Calculated properties

formula	case	theory	remark	E<sub>step</sub> per unit length (extrapolated to L → ∞ from terrace widths L = 7.8–15.6 Å) [meV/Å]
WSi<sub>2</sub> (tungsten silicide)	surface step with line direction [1-10] on the (110) plane, C11b type, unreconstructed surface, single-layer step	LDA on rescaled PBEsol geometries	the same calculation in r2SCAN+rVV10 missed its lab check; not converged with the slab's thickness or the k-mesh; the unreconstructed terrace may be unstable against steps	-14.1